{"formula": "freestanding (001)-oriented Hf0.5Zr0.5O2 thin film 8 cation layers thick, cut from the ferroelectric orthorhombic Pca2_1 phase", "case": "polarization along the c axis, alternating Hf/Zr layers, per 26 Å² surface cell: 2 adsorbed H2O per side, 1 H⁺ moved from the positive to the negative side", "xc": "r²SCAN+rVV10", "remark": "not checked against measurements; rough, as the bare film leaves this phase", "energy change per cell on H2O uptake, relative to the bare film (negative if favourable) [eV]": -6.541}